Calculations on a single Cu adatom on Cu(100) with 25% of the surface-layer atoms replaced by Ga with r2SCAN+rVV10 (remark: this method missed its lab check on metal adatoms; the added element's arrangement is assumed) yield an atomic adsorption energy with respect to the isolated atom (negative means binding) of -3.343 eV.

With RPBE, we obtain for a single Ru adatom on a pseudomorphic Cu monolayer on Ru(0001) (remark: the same calculation in r2SCAN+rVV10 missed its lab check on metal adatoms; the adatom is metastable, as it's lower once it enters or rearranges the surface; it's partly embedded in the top layer; the added element's arrangement is assumed) an atomic adsorption energy with respect to the isolated atom (negative means binding) of -3.255 eV.